At the r2SCAN level, NiCu7In4 [P-3m1] (at 4 GPa) shows a density of electronic states g(E) within roughly 0.4 eV on either side of the Fermi level of 0.246 states/eV per atom.
At the GFN1-xTB (tight binding) level, Nb4S5Se3 [P3m1] (+1% biaxial strain in the (0001) plane) shows a density of electronic states g(E) within roughly 0.4 eV on either side of the Fermi level of 1.045 states/eV per atom, an E$_{strain}$ of 1.449 meV/atom and a mean biaxial stress (tension positive) of 1.025 GPa.
At the PBEsol level, WMoN2 [P3m1] (+3% biaxial strain in the (0001) plane, other dimensions held) shows a density of electronic states g(E) within roughly 0.4 eV on either side of the Fermi level of 0.416 states/eV per atom, an E$_{strain}$ of 45.92 meV/atom and a mean biaxial stress (tension positive) of 23.09 GPa.
According to optB88-vdW, WMo2ReS8 [P-6m2] has a density of electronic states g(E) within roughly 0.4 eV on either side of the Fermi level of 0.275 states/eV per atom.
At the PBE level, Ni$_{4}$GeSi [Pmmn] (-0.8% uniaxial strain along [010]) shows a density of electronic states g(E) within roughly 0.4 eV on either side of the Fermi level of 0.544 states/eV per atom, an E$_{strain}$ of 0.571 meV/atom and a σ$_{uniaxial}$ (tensile > 0) of -2.142 GPa.
According to rVV10, Sn3Si4C3Ge4 [R3m] (at 6 GPa) has a density of electronic states g(E) within roughly 0.4 eV on either side of the Fermi level of 0.302 states/eV per atom.
According to rev-vdW-DF2, Sn$_{8}$C$_{7}$Ge [P3m1] has a density of electronic states g(E) within roughly 0.4 eV on either side of the Fermi level of 0.135 states/eV per atom.
At the LDA level, NbWSn$_{2}$Te$_{8}$ [P3m1] (at 6 GPa) shows a density of electronic states g(E) within roughly 0.4 eV on either side of the Fermi level of 0.547 states/eV per atom.
At the PBEsol level, Nb$_{4}$Zn$_{3}$Al$_{6}$Si$_{3}$ [Pmm2] shows a density of electronic states g(E) within roughly 0.4 eV on either side of the Fermi level of 0.274 states/eV per atom.
According to WC, PdNiSi2 [P21/m] (-0.75% biaxial strain in the (001) plane) has a density of electronic states g(E) within roughly 0.4 eV on either side of the Fermi level of 0.287 states/eV per atom.
According to WC, CrTiNbN$_{3}$ [P-3m1] (P-3m1 order with 33% unlike pairs) has a density of electronic states g(E) within roughly 0.4 eV on either side of the Fermi level of 0.440 states/eV per atom, a spin polarisation near the Fermi level of 1.92 % and a maximum local spin moment of 2.153 μ_B.
At the PBE level, La$_{3}$Ti$_{2}$AlO$_{9}$ [P4/mmm] (at 16 GPa) shows a density of electronic states g(E) within roughly 0.4 eV on either side of the Fermi level of 0.247 states/eV per atom.
At the r2SCAN level, Co$_{2}$NiAg$_{2}$CuAl$_{6}$ [Pmm2] shows a density of electronic states g(E) within roughly 0.4 eV on either side of the Fermi level of 0.256 states/eV per atom, a spin polarisation near the Fermi level of -7.71 % and a maximum local spin moment of 0.981 μ_B.
At the PBE level, Zr$_{3}$Si$_{5}$Ge$_{8}$ [Pmm2] shows a density of electronic states g(E) within roughly 0.4 eV on either side of the Fermi level of 0.544 states/eV per atom.
According to PBEsol, Ga$_{6}$N$_{5}$P [P3m1] (+3% biaxial strain in the (0001) plane) has a density of electronic states g(E) within roughly 0.4 eV on either side of the Fermi level of 0.039 states/eV per atom, an E$_{strain}$ of 22.20 meV/atom and a mean biaxial stress (tension positive) of 8.970 GPa.
According to PBE, SnSi7C4Ge4 [P3m1] has a density of electronic states g(E) within roughly 0.4 eV on either side of the Fermi level of 0.279 states/eV per atom.